We ran PBEsol ΔSCF on r2SCAN geometries on Bi on Ge's site next to Sn on Ge's site in diamond-cubic Ge in Fd-3m (at the measured lattice, charge +1, atom: Sn with 3 Ge at 2.57 Å and 1 Bi at 2.81 Å, part of the defect) (remark: such values missed their lab check, which had only other elements; one k-point can split like atoms by about 0.3 eV) and found that its Sn 3d core-level binding energy shift relative to substitutional Sn on the Ge site in charge state 0 is 0.33 eV.
We ran PBEsol ΔSCF on r2SCAN geometries on the fluorine-vacancy pair (F_O–v_Sn) in alpha-tin monoxide in P4/nmm (charge -1, atom: Sn with 3 O at 2.09 to 2.26 Å and 1 F at 2.34 Å, 2.3 Å from the defect) (remark: such values missed their lab check, which had only other elements) and found that its Sn 3d core-level shift relative to the perfect crystal is -0.15 eV.